Computed values

crystal & symmetry & case & theory & remark & result \\
\hline
In3BNP3 & Cm & - & r²SCAN & - & Debye temperature from elastic wave velocities 391.5 K \\
TiCrIrZn & F-43m & (110) surface, 8.5 Å film & LDA & doubtful: it includes the strain energy of another functional's geometry & surface energy σ 2.49 J/m² \\
Y$_6$BiAs$_2$S$_3$ & P$\bar{1}$, no. 2 & neutral $\mathrm{V_{S}}$ (site 2 of 2), vs. pure elements, 36 atoms/cell & PET-MAD-S 1.6 (machine-learned potential) & - & formation energy 4.62 eV \\
AgZn$_2$AlSe$_4$(100) surface & I$\bar{4}$2m, no. 121 & slab thickness = 5.8 Å & vdW-DF-cx & doubtful: it includes the strain energy of another functional's geometry & surface energy σ 0.78 J/m² \\
In$_2$CoNiSb$_2$ & R3m, no. 160 & - & MACE-MPA-0 (machine-learned potential) & - & ΔE$_f$ -0.11 eV/atom \\
Ta4Rh5 & I4/mmm & - & HISS & - & near-Fermi-level density of states (DOS, window half-width ≈ 0.2 eV) 0.633 states/eV per atom \\
CoAsO$_4$(110) surface & Imma, no. 74 & slab thickness = 4.0 Å & PBEsol & - & ionisation energy 6.40 eV \\
Fe$_2$Co$_3$Ni$_3$ & P$\bar{4}$m2, no. 115 & $\mathrm{Cu_{Fe}}$ (next to 8 Co and 4 Ni), substitution level 1/8 & PBEsol & - & substitution energy 0.60 eV \\
BaAg$_4$Sb$_2$(100) surface & P4$_2$/mnm, no. 136 & slab thickness = 8.5 Å & r2SCAN+SOC & - & E$_{vac}$ − E$_F$ 4.12 eV \\
TaNbC & P3m1, no. 156 & - & r²SCAN & - & a-axis lattice constant 3.123 angstrom; unit cell dimension c 4.963 angstrom; density 11.32 g/cc; avg. NN distance r$_{NN}$ 2.192 angstrom; shortest interatomic distance d$_{min}$ 2.187 angstrom \\
CuGa3P2Se2 & P-4m2 & - & HSE06 & doubtful: it includes the strain energy of another functional's geometry & ΔE$_f$ -0.57 eV/atom \\
ordered Mg$_{0.5}$Cd$_{0.5}$S & Cm, no. 8 & - & r²SCAN & - & average distance from Cd to its 4 nearest neighbors 2.547 angstrom \\
Ti$_2$Ni & Fd$\bar{3}$m, no. 227 & $\mathrm{Pb_{Ti}}$ (14-fold site), substitution level 1/16 & r²SCAN & - & near-Fermi-level density of states (DOS, window half-width ≈ 0.4 eV) 1.168 states/eV per atom \\
ordered GaP$_{0.125}$As$_{0.625}$Sb$_{0.25}$ & Pmm2, no. 25 & $\mathrm{Ge_{As}}$ (site 2 of 3), substitution level 1/10 & MS2 & doubtful: it includes the strain energy of another functional's geometry & substitution energy 1.16 eV \\
Ga$_6$Se$_5$S & - & 2D sheet & r2SCAN+D3(BJ)-ATM & doubtful & ionisation energy 6.12 eV \\
ordered BiSbS$_{1.5}$Te$_{1.5}$ & - & 2D sheet & LDA & - & EA 5.25 eV \\
KAuH$_3$ & I4/mmm, no. 139 & $\mathrm{Cu_{Au}}$ (4-fold site), substitution level 1/8 & HSE06 & - & calculated maximum gap around the Fermi energy 1.159 eV; calculated ε(lowest unoccupied) − ε(highest occupied) 1.159 eV \\
monoclinic Pt$_3$Si & - & $\mathrm{Ni_{Pt}}$ (site 1 of 3), substitution level 1/24 & r²SCAN & - & substitution energy 0.25 eV \\
Ba2PdCuP2 & P-6m2 & (11-20) surface, 4.2 Å film & r²SCAN & - & near-Fermi-level density of states (DOS, window half-width ≈ 0.2 eV) 0.466 states/eV per atom \\
Sc$_2$SiSe(11$\bar{2}$0) surface & R$\bar{3}$m, no. 166 & slab thickness = 11.3 Å & MS-B86bl & - & calculated energy band gap 0.00 eV \\
wolframite-type ScTaO$_4$ & P2/c, no. 13 & $\mathrm{Lu_{Ta}}$, substitution level 1/4 & HISS & - & calculated maximum gap around the Fermi energy 3.455 eV; calculated ε(lowest unoccupied) − ε(highest occupied) 2.518 eV; total magnetization of the cell 2 Bohr magnetons; largest single-site spin moment (m$_{max}$) 0.823 Bohr magnetons \\
Hg2Zn3Se5 & Imm2 & (100) surface, 6.2 Å film & HISS & - & calculated energy band gap 2.50 eV \\
ZrMoGe(001) surface & Pnma, no. 62 & slab thickness = 4.1 Å & r2SCAN+SOC & - & near-Fermi-level density of states (DOS, window half-width ≈ 0.2 eV) 0.991 states/eV per atom \\
BaSr2O3 & Immm & (100) surface, 9.2 Å film & r2SCAN+D4 & - & ionisation energy 2.96 eV \\
In6GaBi2 & - & (001) film, about 8 Å thick (on the ordered crystal's own axes), with Hg for the outermost In & r²SCAN & doubtful & near-Fermi-level density of states (DOS, window half-width ≈ 0.2 eV) 0.456 states/eV per atom \\
PdCuZn2 & Fm-3m & neutral Zn-on-Cu antisite, 32-atom cell & r2SCAN+rVV10+SOC & - & near-Fermi-level density of states (DOS, window half-width ≈ 0.4 eV) 0.282 states/eV per atom \\
Sr$_2$IrAuIn$_4$(010) surface & Amm2, no. 38 & slab thickness = 4.5 Å & r²SCAN & - & avg. NN distance r$_{NN}$ 2.780 angstrom; slab thickness d between the centres of the outermost atoms 2.809 angstrom; shortest interatomic distance d$_{min}$ 2.624 angstrom \\
SrYAgSe$_3$ & P2$_1$/m, no. 11 & - & r²SCAN & - & calculated energy band gap 1.27 eV \\
AlSb & Cm & (010) surface, 8.0 Å film & HISS & doubtful & near-Fermi-level density of states (DOS, window half-width ≈ 0.2 eV) 0.111 states/eV per atom \\
Ti$_2$GaC & R3m, no. 160 & $\mathrm{Si_{C}}$, substitution level 1/7 & r²SCAN & - & substitution energy 3.37 eV \\
Rh$_2$Al$_3$ & P$\bar{3}$m1, no. 164 & - & PBEsol & - & ΔE$_f$ -0.81 eV/atom \\
Sr₈BiSb₂AsBr₄ & #6 & - & HSE06 & - & average distance from As to its 6 nearest neighbors 3.109 angstrom; average distance from Bi to its 6 nearest neighbors 3.260 angstrom \\